Computed values

formula & space group & method & remark & min. internuclear distance [Å] \\
\hline
BaAu$_{2}$PbO$_{4}$ & C2/m, monoclinic & PBE & - & 1.997 \\
Sc$_{2}$InGaN$_{4}$ & P2$_{1}$/m, monoclinic & PBEsol & - & 2.141 \\
Ni3Sn3Bi & Cm & r2SCAN & - & 2.543 \\
Ti$_{6}$GaAl$_{5}$ & C2/m, monoclinic & PBEsol & - & 2.779 \\
CoNiAl$_{2}$ & P2$_{1}$, monoclinic & r2SCAN & - & 2.358 \\
MnFe$_{6}$ & C2/m, monoclinic & PBE & doubtful & 2.400 \\
ordered Hf$_{0.5}$Ti$_{0.5}$O$_{2}$ & P2$_{1}$, monoclinic & PBEsol & - & 1.842 \\
MoGeSi & P21/m & PBE & - & 2.477 \\
ordered Zr$_{0.5}$Ti$_{0.5}$Si & P2$_{1}$/m, monoclinic & PBEsol & - & 2.414 \\
Ga$_{3}$Sn & Cm, monoclinic & PBE & - & 2.555 \\
Ag$_{2}$AlGaAs$_{2}$I$_{2}$ & C2, monoclinic & PBEsol & - & 2.363 \\
CsGaS$_{2}$-mC16 & C2/c, monoclinic & r2SCAN & - & 2.287 \\
Sc5InN6 & C2/m & PBEsol & - & 2.190 \\
FePdSi2 & P21 & PBE & - & 2.330 \\
ordered Si$_{0.5}$Ge$_{0.5}$O$_{2}$ & P2$_{1}$, monoclinic & PBEsol & - & 1.617 \\
ScGaO$_{3}$ & C2/m, monoclinic & PBEsol & - & 1.837 \\